Simulation summary

Task: estimate the WC result for a Zn substitutional on Pd (Zn_Pd) in PdRh2Nb in P4/mmm, No. 123 (site fraction 1/8).
Answer: density of states N(E) averaged over approximately EF ± 0.4 eV 0.606 states/eV per atom

Task: estimate the PBEsol+U result for WAlO4 in Cmmm.
Answer: density of states N(E) averaged over approximately EF ± 0.4 eV 0.072 states/eV per atom

Task: estimate the OFR2 result for a neutral Mo-on-Ti antisite (10-fold site) in Ti3WMo2B4 in Amm2 (30-atom cell, from the pure elements) (remark: doubtful: it includes the strain energy of another functional's geometry).
Answer: formation energy 0.1 eV

Task: estimate the LDA result for a Nb substitutional on Ta (Nb_Ta) in PtTaSe3Te in Cm, No. 8 (16.7% Nb doping).
Answer: density of states N(E) averaged over approximately EF ± 0.4 eV 0.486 states/eV per atom

Task: estimate the SG4 result for a neutral missing Sr atom (v_Sr) (6-fold site) in Cu3MgSr3 in P21/m, No. 11 (28-atom supercell, elemental reference states) (remark: doubtful: it includes the strain energy of another functional's geometry).
Answer: formation energy 2.0 eV

Task: estimate the PBEsol result for GaSrN in P4/nmm, No. 129 (remark: without LO-TO splitting).
Answer: highest phonon wavenumber at q = 0 (without LO–TO splitting) 678 cm^-1

Task: estimate the SevenNet-l3i5 (machine-learned potential) result for AgLa in Pnma, No. 62.
Answer: E_f -0.3 eV atom⁻¹

Q: What does r²SCAN give for GaZnTi(11-20) surface in P63/mmc, No. 194 (4.2 Å thick film)?
A: The work function Φ is 4.6 eV.

Q: What does r²SCAN+SOC give for RuMoNb3(110) surface in Cmcm, No. 63 (8.7 Å thick film)?
A: The work function Φ is 3.9 eV.

Task: estimate the HSE06+D3(BJ) result for AlSeAt in C2/m, No. 12.
Answer: calculated largest eigenvalue gap in the neighborhood of the Fermi level 1.966 eV and calculated HOMO-LUMO energy gap ΔEHL 1.966 eV

Task: estimate the r²SCAN+SOC result for SnInAu2(100) surface in Pmmn, No. 59 (4.2 Å thick film) (remark: doubtful: it includes the strain energy of another functional's geometry).
Answer: γ_surf 0.7 J/m²

Q: What does r²SCAN+D3(BJ) give for a sheet of BiSbSe2Te in R3m (1 layer)?
A: The ionisation energy is 5.8 eV.

Q: What does optB88-vdW give for an In substitutional on Co (In_Co) (site 1 of 2) in Co3Se4O10Cl2 in C2/m, No. 12 (site fraction 1/6)?
A: The total spin moment ms of the cell is 14 Bohr magnetons and the largest on-site spin moment is 2.479 Bohr magnetons.

Task: estimate the LDA result for a Cl substitutional on O (Cl_O) (site 3 of 3) in ZrY2O5 in C2/c, No. 15 (site fraction 1/20) (remark: doubtful: it includes the strain energy of another functional's geometry).
Answer: substitutional energy 4.5 eV

Q: What does r²SCAN give for Ni2LaSbN(100) surface in Cmcm, No. 63 (7.5 Å thick film)?
A: The mean NN distance is 2.112 Å, the height difference between the highest and lowest nuclei in the film is 6.508 Å and the shortest interatomic distance is 1.755 Å.

Q: What does PET-OMat-S (machine-learned potential) give for ZnRhMg(001) surface in I4/mmm, No. 139 (6.8 Å thick film)?
A: The γ_surf is 0.7 J/m².

Q: What does OFR2 give for In5TaTi6 in Cmmm, No. 65?
A: The calculated band gap Eg is 0.0 eV.

Q: What does r²SCAN+rVV10 give for Ag substituting for Au (10-fold site) in MgAu5As in P4/mmm (1 in 20) (remark: doubtful: it includes the strain energy of another functional's geometry)?
A: The substitutional energy is 0.0 eV.

Task: estimate the PBEsol result for InCu2LaO4(11-20) surface in P-3m1, No. 164 (7.2 Å thick film).
Answer: ionisation energy 4.2 eV

Task: estimate the r²SCAN result for a (010) slab of gadolinium monosilicide (GdSi) in Pnma, No. 62 (7.7 Å thick film).
Answer: γ_surf 1.1 J/m²

Q: What does LDA give for a neutral missing In atom (v_In) (site 2 of 4) in AlIn2N3 in P3m1, No. 156 (36-site supercell)?
A: The calculated HOMO-LUMO energy gap ΔEHL is 0.000 eV.

Q: What does PBEsol give for AuSn3Te4 in R3m?
A: The density of states N(E) averaged over approximately EF ± 0.4 eV is 0.419 states/eV per atom.

Q: What does HSE06 give for a Hf substitutional on Nb (Hf_Nb) (site 3 of 3) in Nb4Ti2N3 in Cm, No. 8 (site fraction 1/12)?
A: The substitutional energy is -0.1 eV.

Q: What does r²SCAN give for the (001) surface of Ni2Cu13 in P-1 (13.9 Å film)?
A: The mean NN distance is 2.452 Å, the height difference between the highest and lowest nuclei in the film is 13.06 Å and the shortest interatomic distance is 2.344 Å.